DFT results

Task: estimate the HSE06 ΔSCF on r2SCAN+rVV10 geometries result for a Cl atom (bonded to Si; accepting an H bond from N; one of 2 alike) of intact adsorbed SiCl4 on (0001)-oriented β-Si3N4 with surface concentrations of 6.0 × 10¹⁴ NH2/cm² and 6.0 × 10¹⁴ NH/cm² (coverage = 0.67/nm2) (remark: its lab check passed, but had no case like this).
Answer: E_B(Cl 2p3/2) (adsorbate-free surface E_vac = 0, calibrated to one experimental line) 202.63 eV